Calculated properties

Task: estimate the r2SCAN+rVV10 result for a C atom (in C2H7NSi; bonded to 3 H and N; one of 2 alike) of the adsorbed product of the step N-SiH(NMe2)2* + H → N-SiH(NMe2)* + HNMe2 (earlier: SiH(NMe2)3 binds at N-H and loses NMe2 as HNMe2) on (0001) face of beta-Si₃N₄ bearing 6.0 NH₂ and 6.0 NH species per square nanometre (adsorbed at a surface density of 0.67 × 10¹⁴ per cm²) (remark: the product may have lower forms).
Answer: shortest C–H bond length 1.09 Å, longest C–H bond length 1.10 Å, internuclear distance of the carbon-nitrogen bond 1.45 Å and z coordinate relative to the highest non-hydrogen atom of the slab without adsorbate 2.5 Å